1. monoclinic HfIn₂Br₂I₄ (C2/m): HSE06 density ρ 4.947 g/cm3, average nearest-neighbor distance 2.893 Å, cell length a 13.56 Å, b lattice parameter 8.145 Å, c-axis lattice parameter 8.155 Å, conventional unit-cell parameter β 126.7 deg
2. cubic Zn₄RuLu (F4̄3m): r²SCAN density ρ 9.985 g/cm3, average nearest-neighbor distance 2.636 Å, cell length a 7.098 Å, ⟨d⟩ from the Lu site to its 16 NNs 2.978 Å
3. rhombohedral MoHf₄ (R3̄m): r²SCAN density ρ 13.07 g/cm3, average nearest-neighbor distance 2.764 Å, cell length a 4.906 Å, c-axis lattice parameter 14.81 Å, average first-shell bond length around the Hf site 3.121 Å
4. tetragonal PdCoTi₄ (P4/mmm): GGA-PBEsol density ρ 6.747 g/cm3, average nearest-neighbor distance 2.639 Å, cell length a 2.988 Å, c-axis lattice parameter 9.840 Å, ⟨d⟩ from the Pd site to its 12 NNs 2.802 Å
5. Heusler TiCo2Al (Fm-3m), +2% uniaxial strain along [001]: GGA-PBEsol density ρ 6.660 g/cm3, average nearest-neighbor distance 2.499 Å, smallest first-neighbour distance of titanium 2.499 Å, maximum distance from Ti to its first-shell neighbors 2.499 Å, mean ε_trans -0.685 %
6. orthorhombic RbGeCl₃ (Amm2): HSE06 density ρ 2.933 g/cm3, average nearest-neighbor distance 2.692 Å, cell length a 5.321 Å, b lattice parameter 10.45 Å, c-axis lattice parameter 10.78 Å, closest interatomic contact involving rubidium 3.443 Å
7. hexagonal CuKH₃ (P6₃/mmc): GGA-PBEsol density ρ 2.790 g/cm3, average nearest-neighbor distance 1.949 Å, cell length a 5.609 Å, c-axis lattice parameter 4.616 Å, ⟨d⟩ from the Cu site to its 6 NNs 1.730 Å
8. triclinic Sb₂S₇ (P1̄): r2SCAN+D3(BJ) density ρ 3.278 g/cm3, average nearest-neighbor distance 2.253 Å, cell length a 6.640 Å, b lattice parameter 6.658 Å, c-axis lattice parameter 10.87 Å, ⟨d⟩ from the Sb site to its 4 NNs 2.441 Å
9. PbZnTe2 (P3m1): HSE06 density ρ 5.965 g/cm3, average nearest-neighbor distance 2.816 Å, cell length a 4.410 Å, c-axis lattice parameter 17.45 Å, ⟨d⟩ from the Pb site to its 4 NNs 3.156 Å
10. trigonal Ni₂IrV₂Si₄ (P3m1): GGA-PBEsol density ρ 6.866 g/cm3, average nearest-neighbor distance 2.362 Å, cell length a 3.827 Å, c-axis lattice parameter 9.988 Å, ⟨d⟩ from the Ir site to its 8 NNs 2.462 Å
11. orthorhombic InIrPdCa₂ (Pnma): r²SCAN density ρ 7.304 g/cm3, average nearest-neighbor distance 2.826 Å, cell length a 17.46 Å, b lattice parameter 4.358 Å, c-axis lattice parameter 5.900 Å
12. monoclinic Al₂W₃Mo₂Ta (C2): r²SCAN density ρ 13.01 g/cm3, average nearest-neighbor distance 2.571 Å, cell length a 7.057 Å, b lattice parameter 7.058 Å, c-axis lattice parameter 5.015 Å, conventional unit-cell parameter β 90.03 deg
13. rhombohedral GeSb₃ (R3̄m): r²SCAN density ρ 6.232 g/cm3, average nearest-neighbor distance 2.734 Å, cell length a 8.305 Å, c-axis lattice parameter 11.72 Å, ⟨d⟩ from the Ge site to its 6 NNs 3.108 Å
14. tetragonal PuSb (P4/mmm): GGA-PBEsol density ρ 12.17 g/cm3, average nearest-neighbor distance 3.217 Å, cell length a 3.450 Å, c-axis lattice parameter 4.194 Å, closest interatomic contact involving plutonium 3.217 Å [expt.: PuSb (fcc, Fm-3m): density = 9.86 g/cm³]
15. Ca5Au4Pb (P4/mmm): r²SCAN density ρ 8.015 g/cm3, average nearest-neighbor distance 3.159 Å, cell length a 3.647 Å, c-axis lattice parameter 18.62 Å, ⟨d⟩ from the Pb site to its 14 NNs 3.533 Å
16. monoclinic SnPbK₂GeTe₄ (Cm): r²SCAN density ρ 5.202 g/cm3, average nearest-neighbor distance 3.026 Å, cell length a 18.11 Å, b lattice parameter 4.337 Å, c-axis lattice parameter 9.113 Å, conventional unit-cell parameter β 118.3 deg
17. tetragonal InPd₅Co₄ (P4/mmm): GGA-PBEsol density ρ 10.79 g/cm3, average nearest-neighbor distance 2.620 Å, cell length a 2.738 Å, c-axis lattice parameter 18.12 Å, ⟨d⟩ from the Pd site to its 12 NNs 2.682 Å
18. trigonal Pd₂Ni₃Co (P3m1): GGA-PBEsol density ρ 10.35 g/cm3, average nearest-neighbor distance 2.482 Å, cell length a 2.583 Å, c-axis lattice parameter 12.44 Å, ⟨d⟩ from the Pd site to its 12 NNs 2.646 Å
19. cubic InZr₃N (Pm3̄m), ε_[001] = -1%, uniaxial: r²SCAN density ρ 7.266 g/cm3, average nearest-neighbor distance 2.437 Å, smallest first-neighbour distance of nitrogen 2.232 Å, maximum distance from N to its first-shell neighbors 2.270 Å, mean ε_trans 0.676 %
20. YNi5Al2 (I4/mmm): r²SCAN density ρ 7.006 g/cm3, average nearest-neighbor distance 2.500 Å, cell length a 3.876 Å, c-axis lattice parameter 13.77 Å, average first-shell bond length around the Ni site 2.685 Å
21. tetragonal PdAgCo₄ (P4/mmm): r²SCAN density ρ 9.795 g/cm3, average nearest-neighbor distance 2.493 Å, cell length a 2.632 Å, c-axis lattice parameter 11.01 Å, ⟨d⟩ from the Pd site to its 12 NNs 2.647 Å
22. tetragonal In₃NiCo₂ (P4/mmm): GGA-PBEsol density ρ 9.804 g/cm3, average nearest-neighbor distance 2.669 Å, cell length a 3.100 Å, c-axis lattice parameter 9.181 Å, ⟨d⟩ from the In site to its 8 NNs 2.673 Å
23. rhombohedral VZrHfTe₆ (R3): rev-vdW-DF2 density ρ 7.094 g/cm3, average nearest-neighbor distance 2.796 Å, cell length a 6.656 Å, c-axis lattice parameter 19.88 Å, ⟨d⟩ from the Te site to its 3 NNs 2.838 Å
24. NiAl (Pmmn): r²SCAN density ρ 5.997 g/cm3, average nearest-neighbor distance 2.458 Å, cell length a 2.842 Å, b lattice parameter 12.35 Å, c-axis lattice parameter 4.055 Å, closest interatomic contact involving nickel 2.446 Å [expt.: NiAl (Pm-3m): density = 5.86 g/cm³]